Simulation summary

Q: What does PBEsol give for Bi substituting for Se in Zn2SeTe (space group R3m) (14.3% Bi)?
A: The a-axis length is 4.175 Å, the lattice parameter c is 20.26 Å, the average distance from the dopant site to its 4 nearest neighbors is 2.655 Å and the change in cell volume per atom is 1.950 %.

Task: estimate the PBEsol result for Sn substituting for Sb in Ga3PAsSb (space group P3m1) (1 in 4).
Answer: a-axis length 4.031 Å, lattice parameter c 10.07 Å, average distance from the dopant site to its 4 nearest neighbors 2.576 Å and change in cell volume per atom -0.352 %

Task: estimate the r2SCAN result for N-site C in hexagonal TaWN2 (space group P-6m2) (1 in 18).
Answer: a-axis length 2.907 Å, lattice parameter c 5.761 Å, average distance from the dopant site to its 6 nearest neighbors 2.205 Å and change in cell volume per atom 0.162 %

Q: What does PBE give for monoclinic InGa4PAs4 (space group Cm)?
A: The a-axis length is 13.54 Å, the lattice constant b is 4.089 Å, the lattice parameter c is 10.02 Å and the conventional-cell β is 119.4 °.

Q: What does PBEsol give for B substituting for N in Zr2CN (space group Pmmm) (under +3% of biaxial strain in the (100) plane ({110} on the underlying cubic axes), 1 in 8)?
A: The a-axis length is 3.232 Å, the lattice constant b is 3.358 Å, the lattice parameter c is 4.751 Å, the average distance from the dopant site to its 6 nearest neighbors is 2.364 Å and the change in cell volume per atom is 0.602 %.

Task: estimate the PBEsol result for cubic FeIr3 (space group Pm-3m) (remark: doubtful).
Answer: a-axis length 3.746 Å
Measurements on FeIr3 (Pm-3m) find a = 3.792 Å (chengdeite).

Q: What does PBEsol give for Cd-site Zn in rhombohedral CdPbSSe (space group R3m) (1 in 7)?
A: The a-axis length is 4.048 Å, the lattice parameter c is 19.85 Å, the average distance from the dopant site to its 6 nearest neighbors is 2.653 Å and the change in cell volume per atom is -1.253 %.

Q: What does PBEsol give for Cu-site Li in hexagonal CuAl2SiN4 (space group P-6m2) (1 in 4)?
A: The a-axis length is 3.159 Å, the lattice parameter c is 9.050 Å, the average distance from the dopant site to its 3 nearest neighbors is 1.827 Å and the change in cell volume per atom is -1.146 %.